Computed values

With HSE06 hybrid DFT, we obtain for the (101) surface of Ti5Fe4Ga in P4/mmm (11.5 Å film) a WF of 3.65 eV.
With HSE06 hybrid DFT, we obtain for a (110)-oriented Ca3Al2Ge4 surface in C2/m (11.5 Å thick layer) a WF of 3.39 eV.